At the ωB97M-V//r2SCAN+rVV10 level, the reaction ZrCl* + F* + SiCl4(g) → ZrCl2* + SiFCl3(g) at a top Zr atom (originally bonded to 6 F; already out on the surface, 6.4 Å from its lattice site) on F-covered monoclinic ZrO₂(1̄11), 18.0 F atoms/nm² (in a rebuilt form of the surface, 1.33 nm² cell) (remark: not checked against measurements; the surface has many rebuilt forms, and lower ones may exist; the surface is metastable, as it has a lower form) shows a ΔE of ligand uptake of -0.26 eV.